Calculated properties

the reaction AlHBr* → AlBr* + H* on Mo(110) / rev-vdW-DF2 (remark: this method missed its lab check; a bond is so stretched that an adsorbate may be little more than its pieces) / activation barrier from the adsorbed reactant 0.17 eV
the reaction Ru(acac)* → Ru* + acac* on Ru(10-15), acac: acetylacetonate / r2SCAN+rVV10//rev-vdW-DF2 (remark: the same calculation in rev-vdW-DF2 missed its lab check) / activation barrier from the adsorbed reactant 0.61 eV
the reaction C2H5* → C2H4* + H* on Ir(211) / r2SCAN+rVV10//rev-vdW-DF2 (remark: the same calculation in rev-vdW-DF2 missed its lab check) / activation barrier from the adsorbed reactant 0.33 eV
ring-opening step cyclo[BBB]* → BBB* on the Rh(111) surface / rev-vdW-DF2 (remark: this method missed its lab check; the saddle has no imaginary mode on a rigid slab) / activation barrier from the adsorbed reactant 0.00 eV